DFT results

Calculations on a defect pair of hafnium-site niobium and hafnium-site lanthanum (NbHf–LaHf) in monoclinic HfO2 (charge 0, atom: O with 1 Nb at 1.87 Å, 1 Hf at 2.17 Å and 1 La at 2.32 Å, 1.9 Å from the defect) with r2SCAN meta-GGA yield a Bader charge of O (ground state) of -1.19 e and a change in the Bader charge of O (from the perfect crystal) of 0.10 e.

With HSE06 hybrid DFT, we obtain for gallium-site cobalt (CoGa) in ZB GaAs (charge -1, spin 3/2, about Td symmetry, nucleus: Ga with 4 As at 2.45 to 2.46 Å, 6.94 Å from the atom with the most spin, mean of 12 alike) (remark: the isotropic part lacks core polarization) an isotropic ⁶⁹Ga hyperfine coupling a of -0.56 MHz and an axial ⁶⁹Ga hyperfine coupling b (A∥ = a + 2b) of 0.05 MHz.

With DFT (PBEsol), we obtain for the band of the bend of CH bonded to two C and Ru (mixed with the skeletal bend at CH bonded to two C and Ru; the 5th highest in wavenumber of 7 such; 3 modes per cell) at the reacting site after the step Ru(chd)(CO)3 → Ru(chd)(CO)2* + CO (chd = 1,3-cyclohexadiene) on hydroxylated α-Al2O3(0001) with a bridging OH density of 15.3 nm⁻² (slab model with a cell area of 1.4 nm²) (remark: not checked against measurements; the product may have lower forms) an infrared intensity (per cell, field normal to the surface) of 2.3 km/mol.

Calculations on a Ga atom (bonded to 5 O; 2.34 Å from the defect) at interstitial H (charge +1; as a hydroxyl; nearest metals Ga at 2.3 Å, Ga at 2.4 Å, Zn at 2.5 Å, Zn at 2.9 Å and Ga at 3.1 Å) in amorphous In-Ga-Zn-O (In:Ga:Zn = 1:3:2) with LAK on r2SCAN geometries (remark: such values missed their lab check; a learned potential made the glass; includes a lasting rearrangement of the glass) yield a quadrupole coupling C_Q of ⁷¹Ga of 12.0 MHz.

With r2SCAN meta-GGA, we obtain for a free-standing 4.01 nm thick (110) film of RuAl (Pm-3m) (19 atomic layers) (remark: a slightly lower magnetic state may exist) a density of states at the Fermi level of 0.810 states/(eV atom).

With r2SCAN meta-GGA, we obtain for silicon and titanium co-doped o-HfO2 (Pbcn), dopant contents 6.25% Si and 6.25% Ti of cation sites (σ = 0, single SQS configuration, Hf28Si2Ti2O64) (remark: not checked against measurements; the polar phase is strongly distorted) an energy relative to the polar Pca21 phase of -7.4 meV per formula unit.

Calculations on a C atom (bonded to 3 H and Pt; C-Pt 2.07 Å) of intact adsorbed Pt(MeCp)Me3 on bare, unpassivated (10-10) GaN (adsorbed at a surface density of 1.01 × 10¹⁴ per cm²) with r2SCAN on r2SCAN+rVV10 geometries (remark: partly dissociated, with a bond stretched by over 18%; at best metastable, as a reacted form is lower) yield a Bader charge of C (ground state) of -0.16 e, a Bader charge of C (with the core hole, counting its charge) of -1.05 e and an adsorbate's gain of Bader electrons with the core hole (which overstates the charge transfer) of 0.20.

With r2SCAN meta-GGA, we obtain for an O atom (bonded to 1 In and 3 Zn; 3.55 Å from the defect) at an O vacancy (charge +2; the missing O was bonded to 1 In and 3 Zn; nearest metals Zn at 2.1 Å, Zn at 2.1 Å, In at 2.5 Å, Zn at 2.8 Å and In at 3.3 Å) in amorphous In-Zn oxide (In:Zn = 1:3) (remark: such values missed their lab check; a learned potential made the glass) a quadrupole coupling C_Q of ¹⁷O of -1.09 MHz and a field-gradient asymmetry η of 0.82.